Simulation summary

At the HSE06 on r2SCAN geometries level, a Ga atom (bonded to 4 O; 3.30 Å from the defect) at interstitial H (charge +1; as a hydroxyl; nearest metals Zn at 2.4 Å, Ga at 2.5 Å, Ga at 2.5 Å, In at 2.7 Å and In at 2.8 Å) in amorphous 1:4:1 indium-gallium-zinc oxide (remark: such values missed their lab check; a learned potential made the glass) shows a ⁷¹Ga QCC (C_Q) of -13.0 MHz.

At the GGA-PBEsol level, Mg at the Cu(111)/N-terminated wurtzite AlN(000-1) coincidence interface (one solute atom per 0.72 nm², matched at 13:9 surface cells, rotated by 13.9°, AlN strained by -2.2% and -2.2%) (remark: the same calculation in r2SCAN missed its lab check; an idealized interface, with no sites tried inside the AlN; the cell's two interfaces act on each other across the thin layer; the fracture surfaces are metastable; the conductor would break within itself first; includes a transfer of charge that parted faces wouldn't have) shows a Rice-Wang change in work of separation per solute atom, solute on the AlN fracture surface (negative if embrittling) of -2.57 eV.

According to r2SCAN + Boltzmann transport with a constant mean free path, monoclinic S3Ta [#12] (r2SCAN structure, axes b < c < a) (remark: not checked against measurements; without dispersion, so weakly bound layers or chains may lie too far apart) has a three-axis average of the transverse orbital MR at a field-mean free path product of 100 T nm of 2.2 %, a three-axis average of the transverse orbital MR at a field-mean free path product of 1000 T nm of 110 %, a longitudinal orbital MR (three-axis average, field × mean free path = 100 T nm) of 2.2 % and a longitudinal orbital MR (three-axis average, field × mean free path = 1000 T nm) of 63 %.

At the HSE06 on r2SCAN geometries level, a Zn atom (bonded to 4 O; 3.76 Å from the defect) at interstitial H (charge +1; as a hydroxyl; nearest metals Ga at 2.3 Å, Zn at 2.6 Å, Zn at 2.6 Å, Ga at 3.1 Å and Zn at 3.1 Å) in amorphous Ga-Zn oxide (Ga:Zn = 2:1) (remark: such values missed their lab check; a learned potential made the glass) shows a ⁶⁷Zn quadrupole coupling constant (C_Q) of 18.7 MHz.

At the r²SCAN level, an O atom (bonded to 2 In and 2 Zn; 2.98 Å from the defect) at an O vacancy holding one H (charge +1; as H on metal; the missing O was bonded to 1 In and 2 Zn; nearest metals Zn at 1.9 Å, Zn at 2.0 Å, In at 2.3 Å, Zn at 2.8 Å and Zn at 3.1 Å) in amorphous 5:1:6 indium-gallium-zinc oxide (remark: such values missed their lab check; a learned potential made the glass; includes a lasting rearrangement of the glass) shows a nuclear quadrupole coupling constant C_Q of ¹⁷O of 2.44 MHz and an EFG asymmetry parameter η of 0.51.

At the r2SCAN+rVV10 level, the band of the O-H stretch of weakly hydrogen-bonded OH bonded to Si (the highest in wavenumber of 3 such; one mode per cell) at the reacting site after the step O-H* + HfI4 → O-HfI3* + HI on α-cristobalite SiO2(101) with 4.9 single silanols per nm² (1.6 nm² cell) (remark: the product may have lower forms) shows an average length of the stretching bonds of 0.963 Å, a Cartesian harmonic force constant k coupling the two atoms along their bond of 49.4 eV/Å² and a hydrogen-bonded H···O separation of 2.49 Å.

At the RPBE//rev-vdW-DF2 level, SiH3Cl(ads) on (Co,Si)-terminated CoSi(100) with Cl preadsorbed at 8.5 nm⁻² (1.17 nm² cell) (remark: the same calculation in rev-vdW-DF2 missed its lab check on clean surfaces; the surface itself rearranges; an adsorbed state may be short-lived) shows an adsorption energy (negative values indicate binding) of 0.13 eV.

According to r2SCAN+rVV10, a free-standing ZrO2 slab (parent phase: monoclinic P21/c, orientation: (-111), cation layers: 6) (with 2 H2O taken up on each face, doped with 1 Sr for Zr and 1 O vacancy per 44 Å² cell, dopants in the middle layers) (remark: not checked against measurements) has an average effective coordination number of Sr of 6.4, a ⟨d_bond⟩ of Sr of 2.451 Å, a mean Bader charge qB of strontium of 1.60 e, a smallest separation between strontium and a vacant oxygen site of 1.68 Å and a bond-vector change averaged over bonds far from the dopants of 0.04 Å.

According to PBEsol on r2SCAN geometries, Ge on Nb's site in amorphous NbN (mean over sites) (remark: not checked against measurements; a learned potential made the glass; some hops differ from the host atom's; some hops don't start from their lowest state; sites were chosen for an easy hop of the host's atom) has an energy gained on bringing a Nb vacancy from far away to a neighbouring site of -0.22 eV.

According to HSE, an Al–C defect pair (Al_Si–C_Si) in β-N4Si3 (net spin 2 μB at charge +1 and 1 μB at charge 0) (remark: the same atoms are lower as another defect) has a (1+/0) donor level above the valence band of 0.14 eV and a (1+/0) donor level below the conduction band of 5.63 eV.

According to HSE06 on r2SCAN geometries, an O atom (bonded to 1 Ga and 2 Zn; 2.97 Å from the defect) at interstitial H (charge -1; as H on metal; nearest metals Zn at 1.7 Å, Ga at 1.9 Å, Zn at 2.1 Å, Ga at 2.4 Å and Zn at 2.9 Å) in amorphous 1:3:6 indium-gallium-zinc oxide (remark: such values missed their lab check; a learned potential made the glass; usually not the lowest form at this charge) has a nuclear quadrupole coupling constant C_Q of ¹⁷O of 4.47 MHz.

According to r2SCAN with HSE06 band edges, a Cd substitutional on Ti (Cd_Ti) in tetragonal perovskite BaO3Ti (in the growth that favours it most, with chemical potentials relative to the elements of -1.42 eV for Cd and -8.88 eV for Ti) (remark: the perfect host is probably unstable at 0 K; not checked against measurements) has a charge-state 0 formation energy (EF at the VB maximum) of 2.57 eV, a charge-state -2 formation energy (EF at the VB maximum) of 3.42 eV and a ΔHf (EF = E_VBM + Eg/2) of 0.11 eV.

According to r2SCAN+rVV10, a gain peak (mostly the C-H stretch of CH bonded to two C) in the infrared difference spectrum (after less before, reacting groups only, field normal to the surface, 20 cm-1 line width) of the step Si-H* + CoCp2 → Si-C5H5* + CoH(C5H5) on H-terminated Si(100)-(2×1) (one H per dimer atom) (1.2 nm² cell) (remark: the product may have lower forms) has a wave number (harmonic) of 3211 cm^-1.

At the DD-PBE0 on HSE06 geometries level, interstitial W in zinc-blende GaAs [F-43m] (charge +1, spin 1/2, about C3v symmetry, nucleus: Ga with 4 As at 2.44 to 2.48 Å, 4.68 Å from the atom with the most spin, mean of 6 alike) shows a ∫(ρ↑ − ρ↓) dV over the atom's Voronoi cell of 0.001 electrons.

According to LAK ΔSCF on r2SCAN geometries, an O atom (neighbours Zn at 2.03 Å (which has 5 O), In at 2.05 Å (6 O), In at 2.14 Å (4 O); 3.57 Å from the defect) at an O vacancy with one H 3.0 Å away (charge -1; as H on metal; the missing O was bonded to 1 In, 1 Ga and 1 Zn; the metals nearest to the vacant site are Zn at 1.6 Å, In at 2.0 Å, Ga at 2.5 Å, Zn at 3.1 Å and Zn at 3.5 Å) in amorphous InGaZnO4 (cooled at 270 K/ps) (remark: not checked against measurements; a learned potential made the glass; it may ionize in a larger cell; metals trap two of the electrons, and in HSE06 such forms are almost never as stable as charge +1; includes a lasting rearrangement of the glass; without the cell's charged background, about 0.2 eV higher per unit of positive charge) has a ΔEB(O 1s) with respect to the pristine-film O average of -1.54 eV.

At the PBE0-D3(BJ)//ωB97X-D3(BJ) level, the reactant complex of the gas-phase silylation Co(acac)2 + SiHCl3 → Co(SiCl3)(acac) + Hacac (quartet; Hacac: acetylacetone (enol), acac: acetylacetonate) (remark: not checked against measurements) shows a ΔH(298 K) relative to separated reactants of -23.6 kJ/mol.

At the r2SCAN+rVV10 with HSE06 band edges level, a Mo interstitial (Mo_i) in tetragonal ordered AlSb0.5As0.5 [#115] (an ordered alloy) (remark: a lower state may be missing; spin-orbit coupling matters here, and is left out; less sure for a partly filled d or f shell) shows a (1+/0) donor level above the valence band of 0.84 eV and a (1+/0) donor level below the conduction band of 0.49 eV.

At the HSE level, an As–F defect pair (As_N–F_i) in GaN (charge 0, spin 1/2, about Cs symmetry, nucleus: As with 1 F at 2.15 Å and 4 Ga at 2.30 to 2.40 Å, part of the defect and with the most spin) (remark: this charge is never the stable one) shows a quadrupole coupling constant e²qQ/h of ⁷⁵As of 255 MHz, an EFG asymmetry parameter η of 0.02, a ∫(ρ↑ − ρ↓) dV over the atom's Voronoi cell of 0.383 electrons, a spin-up minus spin-down s occupation in the atom's PAW sphere of 0.006 electrons, a PAW-sphere p spin population of the atom of 0.246 electrons and an integrated d spin density inside the atomic PAW sphere of 0.010 electrons.

At the BEEF-vdW on rev-vdW-DF2 geometries level, an ordered monolayer of the alcohol C12H26O (R-OH → RO* + ½ H2, R = dodecyl) on clean Rh(111) single-crystal surface (4.02 molecules per nm², 1 per cell) (remark: this kind of calculation missed its lab check; such changes were mostly too negative) shows a ΔΦ of -1.26 eV.

At the optB88-vdW//rev-vdW-DF2 level, Si2Cl6* on (CH3)3CN-precovered Si-terminated t-MoSi2(112) (2.4 (CH3)3CN per nm²) (1.65 nm² cell) (remark: the same calculation in rev-vdW-DF2 missed its lab check on clean surfaces; the clean surface's cell may differ in width) shows a ΔE_ads relative to the clean surface (positive = weaker adsorption) of 0.00 eV.

At the harmonic transition-state theory on optB88-vdW//rev-vdW-DF2 level, CH3OH* → CH3* + OH* on C6H6/Mo(110) (C6H6 precoverage = 1.7 nm⁻²) (1.75 nm² cell) (remark: the same calculation in rev-vdW-DF2 missed its lab check on clean surfaces' barriers; the program warned about an electronic state; any barrier to entering the layer is left out) shows a log10 of the reactive uptake coefficient at 300 °C, excluding site blocking by the layer of -3.1.

According to RPBE at r2SCAN's lattice, a B–O defect pair (B_Si–O_i) in 4H-CSi [#186] (4H polytype, charge -1, Cs symmetry) has a B–O bond length at the defect of 1.443 Å and an O–C bond length at the defect of 1.422 Å.

According to RPBE//rev-vdW-DF2, HBr adsorbed on Al-terminated Al3Ti(110) precovered with 8.6 Br per nm² (1.4 nm² cell) (remark: the same calculation in rev-vdW-DF2 missed its lab check on clean surfaces; the surface itself rearranges; the layer rearranges into a lower form than its reference; the layer has a lower arrangement that the search missed; may include a further rebuilding of the surface) has an adsorption energy (negative values indicate binding) of 0.04 eV and a ΔE_ads relative to the clean surface (positive = weaker adsorption) of 0.06 eV.

According to rev-vdW-DF2 on r2SCAN+rVV10 geometries, the reaction W-O + HF → W-F + H-O of one molecule with one W-O bond in a-WO3 (at one 1.93 Å bond picked as typical, with the attacked W bonded to 6 O, and the leaving O to 2 W at an angle of 109° to the bond) (remark: not checked against measurements; a learned potential made the glass; its cells are open ones, with large voids; the search is unsure in glasses with a metal) has an energy of the pre-reaction complex relative to the gas-phase molecule and the bare glass of -0.40 eV.

According to HSE, a Nb–H defect pair (Nb_Hf–H_i) in monoclinic HfO2 [#14] (net spin 0 μB at charge +2 and 1 μB at charge +1, in a metastable form at charge +1) (remark: the pair isn't bound at some charges; from an extrapolated curve; such barriers missed their lab check, and real ones can be far lower) has a classical barrier for electron capture at charge state +2 (configuration-coordinate diagram) of 0.42 eV.

At the r2SCAN ΔSCF on HSE06 geometries level, an In atom (bonded to 4 O at 2.02 to 2.11 Å; 2.4 Å from the defect's centre; 3.8 Å into the amorphous InGaZn4O7 from the interface) at an O vacancy (charge +2; 5.5 Å into the amorphous InGaZn4O7 from the interface) in a stack of a-HfO2 on a-InGaZn4O7 (remark: atoms' shifts narrowly missed their lab check; one small model of the interface; includes a wider rearrangement of the stack) shows a change in the same atom's In 3d binding energy on introducing the defect of 0.52 eV.

According to HSE, P on the Ga site (P_Ga) in GaP (charge -1, spin 1/2, about C3v symmetry, nucleus: P with 1 P at 2.29 Å and 3 Ga at 2.35 to 2.36 Å, 2.29 Å from the atom with the most spin, mean of 3 alike) has a ∫(ρ↑ − ρ↓) dV over the atom's Voronoi cell of 0.137 electrons, a spin-up minus spin-down s occupation in the atom's PAW sphere of 0.011 electrons, a PAW-sphere p spin population of the atom of 0.061 electrons and an integrated d spin density inside the atomic PAW sphere of 0.003 electrons.

At the rev-vdW-DF2 level, the band of the bend of CH bonded to two C and Co (mixed with the skeletal bend at CH bonded to two C and Co; the 6th highest in wavenumber of 6 such; 5 modes per cell) at the reacting site after the step CoCp(CO)2 → Co(C5H5)(CO)* + CO* on uncovered (0001) face of ruthenium (1.0 nm² cell) (remark: not checked against measurements; the product may have lower forms) shows a surface-normal component of the infrared intensity per cell of 31 km/mol.

According to HSE06 on r2SCAN geometries, an O atom (bonded to 4 In at 2.11 to 2.44 Å) in amorphous In-Ga oxide (In:Ga = 2:1) (defect-free, quenched sample 8) (remark: such values missed their lab check; a learned potential made the glass) has a nuclear quadrupole coupling constant C_Q of ¹⁷O of 2.86 MHz.

According to r²SCAN, Zn migration by the interstitial mechanism in MgO [Fm-3m] (path: the lowest for long-range travel, charge 0) (remark: not checked against measurements) has a migration energy Em at ΔV/V0 = -1.5% (hydrostatic) of 0.905 eV, a migration energy Em at ΔV/V0 = +1.5% (hydrostatic) of 0.794 eV, a diffusion barrier with -2% equibiaxial strain applied in the (001) plane (most favourable orientation) of 0.792 eV, a diffusion barrier with +2% equibiaxial strain applied in the (001) plane (most favourable orientation) of 0.690 eV, an activation energy for migration in the most favorable orientation, uniaxially stressed along [110] to -1% strain of 0.856 eV and an activation energy for migration in the most favorable orientation, uniaxially stressed along [110] to +1% strain of 0.800 eV.

At the harmonic transition-state theory on optB88-vdW//rev-vdW-DF2 level, the surface reaction SiH3Cl* → SiH2Cl* + H* on nickel-terminated δ-Ni2Si(100) (axes b < a < c) precovered with 13.4 silicon atoms/nm² (1.05 nm² cell) (remark: the same calculation in rev-vdW-DF2 missed its lab check on clean surfaces' barriers; the surface itself rearranges) shows a log10(k1/s⁻¹), forward step, T = 200 °C of 5.2, a log10(k1/s⁻¹), forward step, T = 300 °C of 6.3, a log10(k1/s⁻¹), forward step, T = 400 °C of 7.1, a log10 of the reverse rate constant in s⁻¹ at 300 °C, per site at unit coverages of -2.9 and a log10 γ at 300 °C, γ = reaction probability per gas-surface collision of -4.8.

At the r2SCAN+rVV10 level, a shorted capacitor of tetragonal (P4mm) PbZr0.5Ti0.5O3 (001) between Au(001) electrodes (17 cation planes thick, ending in (Zr,Ti)O2, ordered alloy, fcc Au strained to fit the film, abrupt single-domain model, planes counted from the interface that the polarization points away from) (remark: not checked against measurements) shows an out-of-plane polar shift between the cation and anion sublattices at cation layer 13 of 0.32 Å, an out-of-plane polar shift between the cation and anion sublattices at cation layer 14 of 0.41 Å, an out-of-plane polar shift between the cation and anion sublattices at cation layer 15 of 0.32 Å, an out-of-plane polar shift between the cation and anion sublattices at cation layer 16 of 0.35 Å and an out-of-plane polar shift between the cation and anion sublattices at cation layer 17 of 0.41 Å.